Calculated properties

Q: What does r2SCAN give for Sr2MnO4 in No. 139 (temperature: 300) (remark: without scattering by spins)?
A: The maximum directional lattice thermal conductivity at 300 K from the Boltzmann transport equation with r2SCAN is 12.04 W/(m·K), the Tr(κL)/3 of the isotopically pure material at 300 K (BTE, r2SCAN functional) is 10.68 W/(m·K), the a-axis lattice thermal conductivity at 300 K (r2SCAN, phonon BTE) is 12.04 W/(m·K), the lattice thermal conductivity along the b axis at 300 K (BTE, r2SCAN) is 12.04 W/(m·K) and the lattice thermal conductivity along the c axis at 300 K (BTE, r2SCAN) is 7.84 W/(m·K).